DFT results

According to transition-state theory on rev-vdW-DF2//r²SCAN+rVV10, the reaction F* + MoO2Cl2 → MoO2FCl2* (bound by one of its O in the place of that F) on F/TiN(111) (1 ML, adsorbed at the next-layer N sites) (10 Pa gas pressure, 0.93 nm² cell) (remark: this method missed its lab check on sticking probabilities; a higher saddle may lie on the way; other bonds change too; the saddle may be that of another motion) has a base-10 logarithm of the reverse rate coefficient in s⁻¹ at 250 °C of 3.5.